{"compound": "Hf2O", "space_group": "Pnnm", "system": "(001) surface, 7.9 Å film", "method": "TM", "electronic density of states near the Fermi level (within about 0.2 eV) [states/eV per atom]": 0.683}
{"compound": "tetragonal V₃PdCu", "space_group": "I4mm", "system": "(110) slab, 4.2 Å thick", "method": "HSEsol", "electronic density of states near the Fermi level (within about 0.2 eV) [states/eV per atom]": 0.725}